We ran DFT-LDA on SrAgAl3Ga3 (P4mm, tetragonal) (remark: doubtful: it includes the strain energy of another functional's geometry) and found that its alloy formation enthalpy from the P4/mmm parent compounds SrAgAl6 and SrAgGa6 is -29.18 meV per atom.